{"formula": "MoSSe", "case": "2D form, +3% biaxial strain in its plane", "xc": "GFN1-xTB (tight binding)", "lowest q = 0 optical phonon frequency ν_opt (minus sign if imaginary) [1/cm]": 165.8}